Simulation summary

We ran DFT-PBE on a neutral vacancy on the Ga sublattice (V_Ga) in indium gallium aluminum oxide (InGaAl2O6) in R3 (40-atom cell) and found that its net magnetic moment of the simulation cell (spin only) is 2.998 μB and its highest spin magnetic moment among all atomic sites is 0.368 μB. We ran DFT (LDA) on a N-on-O substitution (N_O) in sodium rhenate(VII) in I4_1/a (12.5% N) and found that its net magnetic moment of the simulation cell (spin only) is 1 μB and its highest spin magnetic moment among all atomic sites is 0.670 μB.